Simulation summary

According to r2SCAN, tetragonal Ba2Zn4InSn3 in P-4m2 has a unscreened plasma energy of free electrons of 3.96 eV, a least unscreened plasma energy over polarisations of 1.66 eV, a lowest plasmon of 11.19 eV, a sunlight absorbed by an opaque piece of 43 %, a daylight through a 10 nm film of 19 % and a width of hyperbolic range of 0.00 eV. At the r2SCAN level, monoclinic Y2PdAg in P2_1/m shows a permittivity at 633 nm (ε1) of -5.2 and a permittivity at 633 nm (ε2) of 12. At the r2SCAN level, monoclinic Mg3PtO2(BO3)2 in C2/m shows a mean electron mass of 9.20 m_e. At the r2SCAN level, tetragonal Zr4FeCo in I422 shows an energy of formation of -0.07 eV/atom. Experimentally, NbSe2 (P63/mmc) has a bulk modulus of 41 GPa. According to r2SCAN+rVV10, 4H-NbSe2 has a log moment slope with log volume of 0.83 and a hydrostatic bulk modulus of 34.7 GPa. At the r2SCAN level, Zr2Bi in Cmcm shows an interband ε2 (0.5 eV) of 51, an interband ε2 (0.75 eV) of 37, an interband ε2 (1 eV) of 30, an interband ε2 (1.25 eV) of 27, an interband ε2 (1.5 eV) of 28 and an interband ε2 (2 eV) of 19. According to r2SCAN, monoclinic Sr2CeThN4 in P2/m has a calculated least direct gap of 1.22 eV and a calculated band gap with spin-orbit coupling of 0.91 eV. At the r2SCAN level, orthorhombic Sr2Pt6SbAs in Pmmn shows an electrons per atom (filled shells, As 4s) of 1.6, a band centre from the Fermi level (filled shells, As 4s) of -12.26 eV, an electrons per atom (filled shells, As 4p) of 3.6 and a band centre from the Fermi level (filled shells, As 4p) of -4.67 eV. According to r2SCAN+rVV10, tetragonal Tl2OsCl6 in I4/mmm has a field gradient Vzz (Tl) of -2.96 ×10²¹ V/m² and a field gradient's asymmetry (Tl) of 0.00. According to r2SCAN, trigonal CaZrWO6 in P-31c has a volume of 13.4 Å³/atom. According to r2SCAN, tetragonal La2Ni3PdSn4 in P-4m2 has an electrons per atom (filled shells, La 5d) of 2.2, a band centre from the Fermi level (filled shells, La 5d) of -2.33 eV, an electrons per atom (filled shells, La 4f) of 0.2, a band centre from the Fermi level (filled shells, La 4f) of -1.65 eV, an electrons per atom (filled shells, Ni 3d) of 8.9 and a band centre from the Fermi level (filled shells, Ni 3d) of -1.72 eV. According to r2SCAN+rVV10, tetragonal KNa2At3 in I4/mmm has a hole mass (in the ab plane) of 1.9 m_e and a hole mass (along c) of 2.0 m_e. According to r2SCAN, AgCuF4 in I4/mcm has a bulk over shear modulus of 3.50, a longitudinal sound speed of 4.07 km/s, a transverse sound speed of 1.85 km/s, a mean sound speed of 2.08 km/s, a Debye temperature of 266 K and a minimum lattice thermal conductivity of 0.79 W/(m K). According to r2SCAN, Y8GaGe5 in I-4 has a permittivity at 633 nm (ε1) of 2.6 and a permittivity at 633 nm (ε2) of 15. According to r2SCAN+rVV10, monoclinic Ba6AsS2I3 in C2/m has a volume of 37.9 Å³/atom. At the r2SCAN level, orthorhombic V2CoPt6 in Fmmm shows a bulk modulus of 234 GPa.